Computed values

hydroxylated monoclinic HfO2(001), with 7.6 bridging OH per nm², surface Hf atom (bonded to 6 O, and to Cl of the adsorbate; 1.1 Å below the adsorbate-free surface's top heavy atom; Hf-O 1.96 to 2.26 Å, Hf-adsorbate Cl 2.83 Å) beside intact adsorbed SiCl4, coverage 0.95 per nm² by PBEsol ΔSCF on r2SCAN+rVV10 geometries (remark: its lab check passed, but had no case like this; less sure for a transition metal in a compound) -> Hf 4f7/2 core-level shift with respect to the substrate line 0.01 eV